Calculated properties

Crystal	Case	Method	Wiberg bond order from B to F	Wiberg bond order from B to hydroxide
[BF(OH)₃]- in aqueous media	singlet, tetrahedral structure	ωB97M-V/SMD//B3LYP-D4 with no outer waters	0.63	0.79